Simulation summary

At the PBEsol ΔSCF on r²SCAN+rVV10 geometries level, a surface Al atom (bonded to 5 O; 1.7 Å below the adsorbate-free surface's top heavy atom) beside the adsorbed product of the step WF5* → WF4* + F* (earlier: WF6 dissociates at its bond to F) on bare α-Al2O3(0001) (coverage 0.73 per nm²) (remark: its lab check passed, but had no case like this; the product may have lower forms) shows an Al 2p3/2 binding energy shift relative to the substrate peak of 0.84 eV. According to PBEsol ΔSCF on r²SCAN+rVV10 geometries, a surface Al atom (bonded to F and 3 N; 1.7 Å below the adsorbate-free surface's top heavy atom; one of 3 alike) beside intact adsorbed acetylacetone (enol) on F-covered AlN(0001) (3 F per 4 topmost Al) (θ = 1.00 nm⁻²) (remark: its lab check passed, but had no case like this; the slab has an unscreened polarization field; the slab's own field lowers the top's lines by roughly 0.55 eV against the substrate's; a bond of the surface opens) has an Al 2p3/2 binding energy shift relative to the substrate peak of -0.40 eV.